When a sheet of C (two layers, parallel, C over a hollow) is calculated with HSE03 (remark: doubtful), the vacuum work function is 4.3 eV.
When strontium magnesium tetrafluoride (P4/mmm, #123) is calculated with DFT-LDA, the calculated energy gap is 5.5 eV.
We ran r2SCAN+rVV10 on a 2D slab of platinum(IV) selenide and found that its formation energy is -0.4 eV per atom.
We ran DFT-LDA on a 2D slab of nickelous bromide (double layer, interlayer rotation 180°, Br over a subsurface Br site) and found that its EA is 5.6 eV.
We ran DFT (PBEsol) on InBAl2Sb2AsP (Pm, #6) (superlattice, 2/2 stacking) and found that its average nearest-neighbor distance around P (CN = 4) is 2.389 Å and its average nearest-neighbor distance around As (CN = 4) is 2.466 Å.
When ScTaO4 (Cmmm) is calculated with HSE06 hybrid DFT, the calculated energy gap is 4.0 eV.
When a 2D slab of WSeTe (180°-twisted bilayer, Te-on-W stacking) is calculated with r2SCAN meta-GGA (remark: doubtful), the ionization energy is 5.5 eV.
When a 2D slab of molybdenum(IV) telluride (bilayer, 180° twist, Te above a hollow site) is calculated with r2SCAN meta-GGA, the EA is 3.8 eV.